gas-phase reaction Al(CH3)Cl2 → Al(CH3)Cl + Cl by ωB97M-V//PBE0-D3(BJ) (remark: not checked against measurements) -> ΔrH(298 K) 503.8 kJ mol⁻¹
gas-phase oxidative addition Ru(dmbd)(CO)2 + SiH2Cl2 → RuH(SiHCl2)(dmbd)(CO)2, dmbd: 2,3-dimethylbutadiene by r²SCAN-D4//ωB97X-D3(BJ) (remark: the same calculation in ωB97M-V missed its lab check on transition metals' reaction enthalpies; the bond is only partly broken in the product) -> ΔrH(298 K) -123.8 kJ mol⁻¹
the gas-phase oxidative addition IrH(CO)3 + H2O → IrH2(OH)(CO)3 by CCSD(T)//ωB97X-D3(BJ) (remark: the same calculation in ωB97M-V missed its lab check on transition metals' reaction enthalpies) -> ΔrH(298 K) 8.3 kJ mol⁻¹
the gas-phase reaction Si2H6 + NH3 → SiH3(NH2) + SiH4 by r²SCAN-D4//PBE0-D3(BJ) (remark: not checked against measurements) -> ΔH_rxn at 298 K -38.1 kJ mol⁻¹
gas-phase oxidative addition Rh(MeCp) + NH3 → RhH(MeCp)(NH2) by PW6B95-D3(BJ)//ωB97X-D3(BJ) (remark: the same calculation in ωB97M-V missed its lab check on transition metals' reaction enthalpies) -> ΔrH(298 K) -115.7 kJ mol⁻¹
gas-phase reaction Ca(dmap)2 + H2O → Ca(OH)(dmap) + Hdmap, dmap: 1-dimethylamino-2-propoxo by CCSD(T)//PBE0-D3(BJ) (remark: not checked against measurements) -> ΔH_rxn at 298 K 58.6 kJ mol⁻¹
gas-phase reaction NiHI → Ni + HI by r²SCAN-D4//PBE0-D3(BJ) (remark: not checked against measurements; spin-orbit coupling is treated only roughly; a ground state's spin is unsure) -> ΔH_rxn at 298 K 227.9 kJ mol⁻¹
protolytic elimination of HF from MoF6 + CH3OH to form Mo(CH3O)F5 in the gas phase by PW6B95-D3(BJ)//ωB97X-D3(BJ) (remark: the same calculation in ωB97M-V missed its lab check on transition metals' reaction enthalpies) -> ΔrH(298 K) -37.9 kJ mol⁻¹
protolytic elimination of HCl from SnCl4 + CH3OH to form Sn(CH3O)Cl3 in the gas phase by ωB97M-V//ωB97X-D3(BJ) -> ΔrH(298 K) 50.2 kJ mol⁻¹, Gibbs free energy change for the reaction at 100 °C and 1 bar 49.8 kJ mol⁻¹, Gibbs free energy change for the reaction at 200 °C and 1 bar 50.0 kJ mol⁻¹, Gibbs free energy change for the reaction at 300 °C and 1 bar 50.2 kJ mol⁻¹, Gibbs free energy change for the reaction at 400 °C and 1 bar 50.3 kJ mol⁻¹
homogeneous gas reaction MoCl5 + CH3 → MoCl4 + CH3Cl (abstraction route) by PBE0-D3(BJ)//ωB97X-D3(BJ) (remark: the same calculation in ωB97M-V missed its lab check on transition metals' reaction enthalpies) -> ΔrH(298 K) -171.8 kJ mol⁻¹
gas-phase reaction SiH3Me + H2O → SiH2Me(OH) + H2 by ωB97M-V//PBE0-D3(BJ) -> ΔH_rxn at 298 K -79.7 kJ mol⁻¹, reaction Gibbs energy, ΔrG, at T = 298 K and p = 1 bar -74 kJ mol⁻¹, reaction Gibbs energy, ΔrG, at T = 500 K and p = 1 bar -71 kJ mol⁻¹, reaction Gibbs energy, ΔrG, at T = 700 K and p = 1 bar -70 kJ mol⁻¹
gas-phase ligand-exchange reaction MoCl5 + Al(CH3)3 → Mo(CH3)Cl4 + Al(CH3)2Cl by CCSD(T)//ωB97X-D3(BJ) (remark: not checked against measurements) -> ΔrH(298 K) -96.3 kJ mol⁻¹
homogeneous gas reaction BCl3 + CH3 → BCl2 + CH3Cl (abstraction route) by ωB97M-V//ωB97X-D3(BJ) -> ΔrH(298 K) 150.0 kJ mol⁻¹, Gibbs free energy change for the reaction at 100 °C and 1 bar 142.9 kJ mol⁻¹, Gibbs free energy change for the reaction at 200 °C and 1 bar 141.5 kJ mol⁻¹, Gibbs free energy change for the reaction at 300 °C and 1 bar 140.3 kJ mol⁻¹, Gibbs free energy change for the reaction at 400 °C and 1 bar 139.3 kJ mol⁻¹
protolytic elimination of HCl from WCl6 + HI to form WCl5I in the gas phase by PW6B95-D3(BJ)//ωB97X-D3(BJ) (remark: the same calculation in ωB97M-V missed its lab check on transition metals' reaction enthalpies) -> ΔrH(298 K) 4.8 kJ mol⁻¹
gas-phase reaction BH2Ph → BH + C6H6 by ωB97M(2)//PBE0-D3(BJ) (remark: not checked against measurements) -> ΔH_rxn at 298 K 385.0 kJ mol⁻¹
gas-phase reaction ZnI2 + H2O → ZnI(OH) + HI by CCSD(T)//PBE0-D3(BJ) (remark: not checked against measurements) -> ΔH_rxn at 298 K 107.7 kJ mol⁻¹
gas-phase ligand-exchange reaction GeCl4 + Al(CH3)3 → GeCl3CH3 + Al(CH3)2Cl by PW6B95-D3(BJ)//ωB97X-D3(BJ) (remark: not checked against measurements) -> ΔrH(298 K) -122.5 kJ mol⁻¹
gas-phase reaction Te(NMe2)2 + H2O → Te(NMe2)(OH) + HNMe2 by ωB97M-V//PBE0-D3(BJ) (remark: not checked against measurements) -> ΔH_rxn at 298 K 5.6 kJ mol⁻¹, reaction Gibbs energy, ΔrG, at T = 298 K and p = 1 bar -5 kJ mol⁻¹, reaction Gibbs energy, ΔrG, at T = 500 K and p = 1 bar -13 kJ mol⁻¹, reaction Gibbs energy, ΔrG, at T = 700 K and p = 1 bar -21 kJ mol⁻¹
gas-phase reaction AlH2(CH2CHCH2) → AlH(CH2CHCH2) + H by CCSD(T)//PBE0-D3(BJ) (remark: not checked against measurements) -> ΔrH(298 K) 342.1 kJ mol⁻¹
gas-phase reaction W((CH3)3CN)2(N(CH3)2)2 → W((CH3)3CN)(N(CH3)2)2 + (CH3)3CN by ωB97M(2)//PBE0-D3(BJ) (remark: not checked against measurements; a species has a lower, rearranged form) -> ΔrH(298 K) 527.0 kJ mol⁻¹
protolytic elimination of CH3CHCH2 from Pt(CH2CHCH2)2 + N2H4 to form Pt(CH2CHCH2)(NH2NH) in the gas phase by PW6B95-D3(BJ)//ωB97X-D3(BJ) (remark: the same calculation in ωB97M-V missed its lab check on transition metals' reaction enthalpies) -> ΔrH(298 K) 33.7 kJ mol⁻¹
gas-phase silylation Ru(EtCp)(dmpd) + SiH4 → Ru(EtCp)(SiH3) + Hdmpd, Hdmpd: 2,4-dimethyl-1,3-pentadiene, dmpd: 2,4-dimethylpentadienyl by r²SCAN-D4//ωB97X-D3(BJ) (remark: not checked against measurements) -> ΔrH(298 K) 213.0 kJ mol⁻¹
gas-phase reaction Ta(OEt)5 + NH3 → Ta(NH2)(OEt)4 + EtOH by ωB97M(2)//PBE0-D3(BJ) (remark: not checked against measurements) -> ΔH_rxn at 298 K 52.1 kJ mol⁻¹
gas-phase reaction Ir(thd)(CO)2 + H2 → IrH(CO)2 + Hthd, thd: 2,2,6,6-tetramethyl-3,5-heptanedionato by ωB97M-V//PBE0-D3(BJ) (remark: not checked against measurements) -> ΔH_rxn at 298 K 183.2 kJ mol⁻¹, reaction Gibbs energy, ΔrG, at T = 298 K and p = 1 bar 155 kJ mol⁻¹, reaction Gibbs energy, ΔrG, at T = 500 K and p = 1 bar 135 kJ mol⁻¹, reaction Gibbs energy, ΔrG, at T = 700 K and p = 1 bar 116 kJ mol⁻¹